Simulation summary

According to PBE0-D3(BJ), the gas-phase reaction MgCl(OEt) → MgCl + OEt has a d(Mg-O) to the leaving ligand in the reactant of 1.751 angstrom, a total Wiberg-Mayer bond order to the leaving ligand of 0.31, a relaxed force constant of the breaking bond of 367 N/m, a Bader charge of the leaving ligand in the reactant of -0.88 e and a vertical electronic dissociation energy (unrelaxed fragments) of 379 kJ/mol.
At the HSE06 on r²SCAN+rVV10 geometries level, tetragonal (P42/nmc) Hf0.5Zr0.5O2 with Gd on 6.25% of the cation sites and F on 3.12% of the anion sites (stress-free, one quasi-random Hf15Zr15Gd2O62F2 cell) (remark: the same calculation in r2SCAN+rVV10 missed its lab check) shows a relative energy with respect to the ferroelectric Pca2_1 phase of 45.5 meV per formula unit.
According to harmonic transition-state theory on rev-vdW-DF2, CH4* → CH3* + H* on Ir(111) at a CH3 precoverage of 7.8 nm⁻² (in-plane cell area 1.03 nm²) (remark: this method missed its lab check on clean surfaces' barriers; the barrier may be too high, as the path starts above the reactants' lowest state) has a log10(kf/s⁻¹) at 200 °C of -8.9, a log10(kf/s⁻¹) at 300 °C of -5.8, a log10(kf/s⁻¹) at 400 °C of -3.6, a log10 of the reverse reaction rate per site in s⁻¹ at unit coverages and 300 °C of 7.7 and a log10 of the reactive sticking probability at 300 °C, assuming no blocking by the layer of -17.4.
At the optB88-vdW//rev-vdW-DF2 level, Mo(321) with adsorbed CH3 (remark: the same calculation in rev-vdW-DF2 missed its lab check) shows an adsorption energy (negative values indicate binding) of -2.76 eV and a formation energy with CH4(g) and H2(g) as reference states of -0.35 eV.
According to r²SCAN+rVV10, antipolar orthorhombic (Pbca) HfO2 with Gd on 12.5% of the cation sites and Nb on 12.5% of the cation sites (stress-free, one quasi-random Hf24Gd4Nb4O64 cell) has a volume per cation site of 33.48 Å³.
According to ωB97M-V//ωB97X-D3(BJ), the gas-phase reaction CoCp(CO) + Si(OH)(NH2)3 → CoH(OSi(NH2)3)Cp(CO) (second reactant: a molecular model of a silanol on nitride; surface modeled: silicon nitride) has an Eckart tunnelling correction κ at 100 °C for the highest transition state in the singlet channel of 2.7, an Eckart tunnelling correction κ at 200 °C for the highest transition state in the singlet channel of 1.8, an Eckart tunnelling correction κ at 300 °C for the highest transition state in the singlet channel of 1.5 and an Eckart tunnelling correction κ at 400 °C for the highest transition state in the singlet channel of 1.3.
According to DFT-HSE06, the H_i–v_B pair in h-BN (space group P6_3/mmc, No. 194) (at the measured lattice, charge -1, spin 1/2, about C2v symmetry, nucleus: N with 2 B at 1.39 to 1.41 Å, with the most spin, mean of 2 alike) has a ¹⁴N isotropic hyperfine coupling constant of 82.2 MHz, a nitrogen-14 anisotropic hyperfine parameter (A∥ − a)/2 of 22.2 MHz, a quadrupolar coupling constant CQ for nitrogen-14 of 1.13 MHz, a η of 0.37, an atomic spin population (Voronoi partitioning) of 0.431 electrons and a l = 0 projected spin population in the atom's PAW sphere of 0.034 electrons.
At the transition-state theory on rev-vdW-DF2//r²SCAN+rVV10 (no better than guessing on published processes) level, the initial uptake of HfI4 with no inhibitor on amorphous MoO3 with 4.1 OH per nm² (a model of molybdenum's native oxide) versus amorphous SiO2 with 4.1 OH per nm² (precursor at 10 Pa) (remark: this method missed its lab check on sticking probabilities; first steps on ideal surfaces, not a film's selectivity; one patch of a glass that a learned potential made; the reference surface relaxed to a lower form; the slab has a lower form; this approach missed its lab check on selectivity) shows a log10 of the uptake rate on oxidised Mo over that on SiO2 at 150 °C of 0.0, a log10 of the uptake rate on oxidised Mo over that on SiO2 at 250 °C of 0.0 and a log10 of the uptake rate on oxidised Mo over that on SiO2 at 350 °C of 0.1.
According to DFT-HSE06, H_O in monoclinic HfO2 (H relaxed away from the three-coordinate oxygen site, -1 charge state) (remark: rough, as an atom is too loosely held to be harmonic) has a minimum principal value of the onsite force-constant tensor Φii of the hydrogen atom of 1.8 eV/Å², an intermediate principal value of the onsite force-constant tensor Φii of the hydrogen atom of 4.4 eV/Å² and a maximum principal value of the onsite force-constant tensor Φii of the hydrogen atom of 7.4 eV/Å².
At the DD-r²SCAN level, Pt_Si in beta-N4Si3 (spin-polarized, total moment 0 μB at charge state -2 and 1 μB at charge state -3) (remark: the spin is unsure; such values missed their lab check) shows a free-to-bound emission linewidth at 0 K (electron capture in charge state -2) of 0.44 eV and a 0 K emission peak width (FWHM) for capture of a VBM hole by the -3 charge state of 0.45 eV.
According to r²SCAN+rVV10, HBr/In0.5Ga0.5As(110), clean surface (coverage 0.69 per nm², reacted: split into Br (on In) and H (on As), 1 Br-H bond opened) (remark: this method missed its lab check; the alloy is an ordered stand-in; other products may be lower) has an energy of reactive adsorption from the gas phase, negative for exothermic adsorption of -1.37 eV.
According to rev-vdW-DF2 on r²SCAN+rVV10 geometries, the reaction Si-O + H2 → Si-H + H-O of one molecule with one Si-O bond in amorphous organosilica (SiCOH) with a quarter of its siloxane linkages replaced by Si-CH2-Si (represented by Si32C16O48H32) (one site picked for a low-lying TS, d(Si–O) = 1.63 Å, ∠Si–O–Si = 127°, attacked Si bound to 3 O + 1 C, leaving O to 2 Si) (remark: barely checked against measurements; the glass is a bond-switching model; probably about 0.2 eV too low, to judge by coupled cluster on molecules; the highest of 2 saddles) has a saddle-point energy (isolated molecule + pristine glass taken as zero) of 2.30 eV and a reaction barrier measured from the molecule's most stable state beside the bond of 2.37 eV.
According to PBEsol + Boltzmann transport with a constant relaxation time, tetragonal Hg2Pt (space group P4/mmm, No. 123) (r2SCAN-relaxed structure) (remark: the same calculation in r2SCAN missed its lab check on Hall coefficients for a constant mean free path; the lattice has imaginary phonons at 295 K in one or more functionals; the mean Hall coefficient's sign depends on the scattering that is assumed) has a weak-field ordinary Hall coefficient at 295 K with the magnetic field along the a axis of -0.400 ×10⁻¹⁰ m³/C, an ordinary Hall resistivity per unit field ρH/B at 295 K for weak B along c (negative for electron-like conduction) of 0.282 ×10⁻¹⁰ m³/C and a directional mean of the ordinary Hall coefficient for ωcτ ≪ 1 at 295 K (RH < 0 for electrons) of -0.172 ×10⁻¹⁰ m³/C.
According to r²SCAN+rVV10, the Cr_Mo-V_Te defect pair in a free-standing 2H-MoTe2 monolayer (remark: such values missed their lab check) has a (−/2−) charge transition level above the VBM of 1.28 eV, a (−/2−) charge transition level below the CBM of -0.11 eV and a Fermi-level position of the -1/-2 charge-state transition, with the vacuum level as zero of -3.79 eV.
According to DFT-r2SCAN, the Rh-Rh contact between fcc (111) faces with interfacial N at 7.1 at/nm² (bottom to top, close-packed rows parallel, leads twinned) (remark: an idealized interface) has an average Bader charge per N atom in the interlayer of -0.79 e and a nearest-neighbor N-Rh distance (shortest) of 1.87 angstrom.
According to HSE06-D3//r²SCAN+rVV10, OH adsorbed on bare bixbyite In2O3(111) (coverage 0.56 per nm², intact) (remark: not checked against measurements) has an E_ads (negative for stable adsorption) of -1.57 eV.
At the DFT-r2SCAN level, a single Ge atom inserted into an amorphous SiN:H network with 20 at.% H (electron chemical potential at midgap) (remark: not checked against measurements; the glass is a bond-switching model; no lower charge was tried; the guest binds to a flaw of the glass in some cells) shows a lowest-energy charge state of 0.00 e.
At the transition-state theory on rev-vdW-DF2//r²SCAN+rVV10 level, the reaction [CH3O]* + Ru(tmm)(CO)3 → [CH3O]Ru(tmm)(CO)2* + CO (Ru(tmm)(CO)3 = tricarbonyl(trimethylenemethane)ruthenium) at a full inhibitor layer of trimethoxy(propyl)silane (bound by Si(nPr)(OMe)3 → SiC5H13O2* + CH3O*; 1.3 per nm²) on bare C54-phase TiSi2(001) (A = 1.57 nm², P = 10 Pa) (remark: not checked against measurements; a higher saddle may lie on the way; a spectator ligand has slipped on or left its metal; an unconfirmed saddle; the slab has a lower form; with estimated vibrations) shows a base-10 logarithm of the unimolecular rate constant from the adsorbed state in s⁻¹ at 250 °C of 2.1.
According to transition-state theory on optB88-vdW//r²SCAN+rVV10, MoCl5 adsorbed on a full inhibitor layer of butylphosphonic acid (bound by BuPO3H2 → PC4H10O3* + ½ H2; 5.6 per nm²), less one molecule per cell, on bare TiN(100) slab (A = 1.78 nm² per cell) (remark: not checked against measurements; each molecule is taken to wait as the bound ion; the adsorbed precursor is ionized, so this holds only at about one per cell; with estimated vibrations) has an Arrhenius activation energy for molecular desorption (400 °C) of 1.45 eV, a log10 k_des (k_des in s⁻¹) for desorption of the intact molecule at 250 °C of 2.8, a log10 k_des (k_des in s⁻¹) for desorption of the intact molecule at 400 °C of 6.0 and a log10 k_des (k_des in s⁻¹) for desorption of the intact molecule at 550 °C of 8.0.
At the HISS level, a three-Ga-backed N dangling-bond trap near Si3N4 on polar-face Al0.25Ga0.75N (0.9 Å into the Al0.25Ga0.75N from interface 2, the N face, (000-1), of Al0.25Ga0.75N against Si3N4, total charge 0, reaction: N• + H2 → N-H + H) (remark: one path at one site in one model; the released atom ends up bonded, not free; not checked against measurements) shows a reverse barrier of 1.19 eV.
According to ωB97M-V/SMD//B3LYP-D4 with 12 explicit outer waters, the aqueous equilibrium [TeF4(H2O)] + F⁻ ⇌ [TeF5(H2O)]⁻ (remark: this method missed its lab check; the method's mean absolute error on like measurements is 1.8 log units) has a log K for binding at 25 °C of 1.9 and a ΔG°_rxn(25 °C) of -10.7 kJ/mol.
According to r²SCAN+rVV10//rev-vdW-DF2, the decomposition SiCH3* ⟶ CH3* + Si* over Si-terminated CoSi2(111) (remark: the same calculation in rev-vdW-DF2 missed its lab check) has an activation energy from the adsorbed reactant of 1.85 eV.
According to r²SCAN+rVV10//rev-vdW-DF2, Co/Si-terminated CoSi(100) with adsorbed CH2CHCHC (remark: the same calculation in rev-vdW-DF2 missed its lab check; the slab's lower magnetic state isn't used) has a formation energy with CH4(g) and H2(g) as reference states of 4.66 eV.
According to r²SCAN+rVV10, the removal of one surface atom as AlCl3(g) on initially bare α-Al2O3(0001), after adsorbing 2.9 HCl per nm² (1.37 nm² cell) (remark: not checked against measurements; an upper bound) has a removal energy of the most easily removed site found, with surface species providing any ligands of 7.35 eV.